Calculated properties

Si: silicon with 2 B added and 3 Si removed, structure 1c20d2 by PBEsol -> energy relative to the initial configuration -0.24 eV